According to rev-vdW-DF2, VSn4S4Se6 (P3m1) has a formation energy of -0.43 eV per atom. According to r2SCAN meta-GGA, Pb7S5Se2 (R-3m) has a formation energy of -0.68 eV per atom. According to PET-MAD-S 1.6 (machine-learned potential), ZrAgGa (P-62m) has a formation energy of -0.26 eV per atom. At the r2SCAN meta-GGA level, AgFe2SbTe4 (Aem2) (under biaxial strain of -1.2% in the (001) plane) (remark: doubtful: it relaxed to a cell whose proportions differ from the given one's by over 8%) shows a volume of 31.5 Å³ per atom. At the PBEsol+DMFT level, Rh2Sn3Pb (Fmm2) shows a calculated band gap of 0.00 eV. At the r2SCAN meta-GGA level, Ag4Mg5Tl (P4/mmm) (under biaxial strain of +4.5% in the (001) plane) shows a density of states within about 0.2 eV of the Fermi level of 0.309 states/eV per atom and a mean in-plane stress, positive in tension of 2.293 GPa. At the DFT (PBEsol) level, Ag2SiSe3 (Cmc2_1) shows a calculated band gap of 0.40 eV. At the r2SCAN meta-GGA level, CuSn3 (Pm-3m) (cell parameters taken from CuIn3) (remark: doubtful) shows a density of states within about 0.2 eV of the Fermi level of 0.313 states/eV per atom and a mean Fermi velocity of 10.22 10⁵ m/s. According to r2SCAN meta-GGA, Li4NiN2 (Immm) (remark: not the ground state) has a shear modulus (Hill average) of 27.15 GPa, a Young's modulus (Hill average) of 69.55 GPa, a Poisson's ratio (Hill average) of 0.281, a longitudinal speed of sound in a polycrystal of 6.355 km/s, a transverse speed of sound in a polycrystal of 3.507 km/s and an elastic Debye temperature of 504.0 K. At the r²SCAN+rVV10 level, NiAs-type IrSn (P6_3/mmc) (under 6 GPa) shows a density of states within about 0.2 eV of the Fermi level of 0.349 states/eV per atom and a mean Fermi velocity of 8.688 10⁵ m/s. At the r2SCAN meta-GGA level, Rh4CoNiZn6 (I4/mmm) shows a volume of 12.9 Å³ per atom. According to AM05, Ti2Fe2Rh2SiAl (P-4m2) (cell parameters taken from Ti2Fe2Rh2GaAl) has a density of states within about 0.2 eV of the Fermi level of 0.617 states/eV per atom, a spin polarisation near the Fermi level of 48.96 % and a largest spin moment on one atom of 0.471 μB. At the DFT (PBEsol) level, B2 PdAl (Pm-3m) (under biaxial strain of +1.6% in the (001) plane) (remark: doubtful: the k-mesh, or the interpolation on it, may be too coarse) shows a volume of 14.2 Å³ per atom. At the PBE0 level, Ag2MgSnS4 (Ama2) shows a calculated smallest direct gap of 2.128 eV. According to AM05, Ta3Mn5Co3Zn (P3m1) has a calculated band gap of 0.00 eV. According to DFT (PBEsol), delafossite YCuO2 (R-3m) (-2.4% biaxial strain in the (10-10) plane) has an energy relative to the unstrained cell of 15.71 meV/atom and a mean in-plane stress, positive in tension of -6.793 GPa. At the PET-OMat-S (machine-learned potential) level, V6NiP (P-3) shows a shear modulus (Hill average) of 95.64 GPa, a Young's modulus (Hill average) of 244.7 GPa, a highest zone-centre vibration of the computed cell of 330.2 cm⁻¹, an energy relative to the Pm-3 order of 5.365 meV/atom, a Poisson's ratio (Hill average) of 0.279 and a longitudinal speed of sound in a polycrystal of 6.913 km/s. According to DFT (PBEsol), Mn5Fe (Cm) (under biaxial strain of +1.6% in the (100) plane) has a volume of 10.4 Å³ per atom. According to mBEEF, A15 Cr3Ir (under biaxial strain of +1.5% in the (001) plane) has a density of states within about 0.2 eV of the Fermi level of 1.409 states/eV per atom, an energy relative to the unstrained cell of 8.526 meV/atom and a mean in-plane stress, positive in tension of 7.542 GPa. At the r2SCAN meta-GGA level, SiGe5N8 (Pm) shows a mean electron effective mass of 0.29 electron masses. At the optPBE-vdW level, TiPtGeSi (Pmn2_1) shows a calculated band gap of 0.00 eV. At the vdW-DF-C09 level, 3R-TaS2 (R3m) (uniaxial strain ∥ [1-100]: +1%, transverse dimensions constant) shows a density of states within about 0.2 eV of the Fermi level of 0.798 states/eV per atom and a mean Fermi velocity of 2.562 10⁵ m/s. At the r2SCAN meta-GGA level, UNiGa5 (P4/mmm) (remark: not the ground state) shows a density of states within about 0.2 eV of the Fermi level of 0.554 states/eV per atom and a spin polarisation near the Fermi level of 20.04 %. According to AK13, ScAl3N4 (R3m) (remark: doubtful) has a hole mass (harmonic mean over directions) of 1.215 m_e. At the r2SCAN meta-GGA level, CdZnSeTe (R3m) (remark: without LO-TO splitting) shows a highest zone-center phonon frequency of 182 cm⁻¹. According to RPA@r²SCAN, NbMoAlC (P-3m1) has a formation energy of -0.40 eV per atom. According to MACE-MPA-0 (machine-learned potential), V2Ru (P-3m1) has a shear modulus (Hill average) of 94.46 GPa, a Young's modulus (Hill average) of 251.3 GPa, an elastic constant C11 of 361.8 GPa, an elastic constant C12 of 174.7 GPa, an elastic constant C13 of 194.1 GPa and an elastic constant C33 of 369.0 GPa. According to PET-OMat-S (machine-learned potential), CrPt6As (P4/mmm) has a bulk modulus of 169 GPa. According to HSE06 hybrid DFT, Rb2InGaAs2O (Cm) (under 4 GPa) has a longest distance from Rb to its first shell of neighbours of 2.972 Å and a change in volume of -10.30 %. At the PBEsol+SOC level, Ti4CrN4 (I4/m) shows a net magnetic moment of 0.07 μB per atom. At the DFT (PBEsol) level, CsYCdCl6 (P312) (cell parameters taken from CsScCdCl6) (remark: doubtful) shows a hole mass (harmonic mean over directions) of 4.224 m_e. At the DD-r²SCANH level, C4H7BrINTe2 (Cc) (under 9 GPa) shows a calculated smallest direct gap of 2.458 eV.